## tantalum iridium boride (TaIrB₃) in Cmcm, 193Ir Mössbauer spectrum
DFT-r2SCAN results
Mössbauer quadrupole splitting of iridium: -1.79 mm/s
main component Vzz of the EFG tensor at Ir: -10.7 ×10²¹ V/m²
EFG asymmetry (Ir): 0.74

## HfTiO₄ (hafnium titanate) in P-1, native Ti interstitial (Tiᵢ)
r2SCAN with HSE06 band edges results
remark: further charges may be stable
Ec − ε(+/0): 0.83 eV

## Fm-3m PbSe(100) on Pnna GeAsSe(001)
r2SCAN+rVV10 with HSE06 band edges results
conduction band offset Ec(PbSe) − Ec(GeAsSe): -0.80 eV

## iron rhodium fluoride (FeRhF₆) in R-3
r2SCAN with spin–orbit coupling results
magnetocrystalline anisotropy energy per unit volume: 0.11 MJ/m³
magnetocrystalline anisotropy (MCA): 0.067 meV per magnetic atom
magnetic anisotropy field HK: 0.46 T
magnetic hardness parameter: 0.62
theoretical (BH)_max: 72 kJ/m³